First-principles data

| crystal | space group | theory | mean plasma frequency [eV] |
|---|---|---|---|
| rhombohedral As5Cd6Cs2 | R-3m | r²SCAN, from the Fermi surface | 1.29 |
| Zr2P3S | P4mm | PBEsol, from the Fermi surface | 4.68 |